Simulation summary

Boron interstitial migration in NbSi₂ (P6₂22, no. 180) (direction of maximum diffusivity, lying in (001), in 1 bar B₂H₆ + 1 bar H₂, extrapolated from the dilute limit ignoring compound formation) was studied in r²SCAN+rVV10 + harmonic transition-state theory on rescaled r²SCAN geometries and vibrations (remark: not checked against measurements), where its log₁₀[Φ/(atoms m⁻¹ s⁻¹)] at 100 °C equals -13.0.
Within r²SCAN+rVV10 + harmonic transition-state theory on rescaled r²SCAN geometries and vibrations, carbon interstitial migration in Ta (P4₂/mnm, no. 136) (highest-D direction, near-isotropic, exposed to CH₄ and H₂ each at 1 bar, Henrian behavior and no compound precipitation assumed) (remark: the same calculation in r2SCAN missed its lab check on diffusivities; beyond the dilute limit, so only a formal value) is found to have a log₁₀[Φ/(atoms m⁻¹ s⁻¹)] at 100 °C of 14.0, a log₁₀[Φ/(atoms m⁻¹ s⁻¹)] at 400 °C of 20.2 and a log₁₀[Φ/(atoms m⁻¹ s⁻¹)] at 800 °C of 23.2.
Carbon interstitial migration in AlTiN₂ (I4₁/amd, no. 141) (C replacing N at rest, the N atom expelled, fastest in-plane direction of (001), 1 bar CH₄ + 1 bar H₂, ideal dilute solution, no compound phase) was studied in r²SCAN + harmonic transition-state theory (remark: not checked against measurements), where its log₁₀[Φ/(atoms m⁻¹ s⁻¹)] at 100 °C equals -75.8, its log₁₀[Φ/(atoms m⁻¹ s⁻¹)] at 400 °C equals -29.9 and its log₁₀[Φ/(atoms m⁻¹ s⁻¹)] at 800 °C equals -8.3.
Sulfur interstitial migration in WC (P6̄m2, no. 187) (S on the C site with that C atom displaced, fastest direction, in the (001) plane, 1 bar S₂, dilute limit, no compound formation) was studied in r²SCAN+rVV10 + harmonic transition-state theory on rescaled r²SCAN geometries and vibrations (remark: not checked against measurements; the small cell strains the saddle, raising its energy; a lower path may have been missed), where its log₁₀[Φ/(atoms m⁻¹ s⁻¹)] at 100 °C equals -110.5, its log₁₀[Φ/(atoms m⁻¹ s⁻¹)] at 400 °C equals -53.5 and its log₁₀[Φ/(atoms m⁻¹ s⁻¹)] at 800 °C equals -27.1.
Within r²SCAN+rVV10 + harmonic transition-state theory on rescaled r²SCAN geometries and vibrations, oxygen interstitial migration in Ti₃SiC₂ (P6₃/mmc, no. 194) (O on the C site with that C atom displaced, fastest direction, in the (001) plane, 1 bar O₂, dilute limit, no compound formation) (remark: not checked against measurements; the lowest interstitial has a host atom off its site, which may take a high barrier to reach; reaching this path from the most stable site may cost more; beyond the dilute limit, so only a formal value) is found to have a log₁₀[Φ/(atoms m⁻¹ s⁻¹)] at 100 °C of 39.1, a log₁₀[Φ/(atoms m⁻¹ s⁻¹)] at 400 °C of 29.6 and a log₁₀[Φ/(atoms m⁻¹ s⁻¹)] at 800 °C of 25.3.
Bromine interstitial migration in Ti₅Si₃ (P6₃/mcm, no. 193) (fastest diffusion direction [001], 1 bar Br₂, dilute limit assumed, compound formation neglected) was studied in RPBE + harmonic transition-state theory on rescaled r²SCAN geometries and vibrations (remark: not checked against measurements; one saddle of the network is mostly a move of host atoms, with an assumed prefactor), where its log₁₀[Φ/(atoms m⁻¹ s⁻¹)] at 100 °C equals -22.5, its log₁₀[Φ/(atoms m⁻¹ s⁻¹)] at 400 °C equals -5.2 and its log₁₀[Φ/(atoms m⁻¹ s⁻¹)] at 800 °C equals 2.9.
Chlorine interstitial migration in Nb₂N (P3̄1m, no. 162) (Cl on the N site with that N atom displaced, fastest direction, in the (001) plane, 1 bar Cl₂, dilute limit, no compound formation) was studied in r²SCAN+rVV10 + harmonic transition-state theory on rescaled r²SCAN geometries and vibrations (remark: not checked against measurements; the lowest interstitial has a host atom off its site, which may take a high barrier to reach; in the undisturbed crystal it would dissolve less, bind to vacancies more strongly and perhaps move faster; the small cell strains the saddle, raising its energy; reaching this path from the most stable site may cost more), where its log₁₀[Φ/(atoms m⁻¹ s⁻¹)] at 100 °C equals -44.2, its log₁₀[Φ/(atoms m⁻¹ s⁻¹)] at 400 °C equals -17.1 and its log₁₀[Φ/(atoms m⁻¹ s⁻¹)] at 800 °C equals -4.4.
Within PBEsol + harmonic transition-state theory on rescaled r²SCAN geometries and vibrations, bromine interstitial migration in VSi₂ (P6₂22, no. 180) (Br on the Si site with that Si atom displaced, fastest direction, in the (001) plane, 1 bar Br₂, dilute limit, no compound formation) (remark: not checked against measurements; the lowest interstitial has a host atom off its site, which may take a high barrier to reach; in the undisturbed crystal it would dissolve less, bind to vacancies much more strongly and perhaps move faster; the small cell strains the saddle, raising its energy) is found to have a log₁₀[Φ/(atoms m⁻¹ s⁻¹)] at 100 °C of -106.3, a log₁₀[Φ/(atoms m⁻¹ s⁻¹)] at 400 °C of -51.6 and a log₁₀[Φ/(atoms m⁻¹ s⁻¹)] at 800 °C of -26.2.